Calculated properties

| crystal | symmetry | functional | enthalpy of formation [eV per atom] |
|---|---|---|---|
| Y2Mn2Te5 (yttrium manganese telluride) | No. 71 | r2SCAN+rVV10 | -1.12 |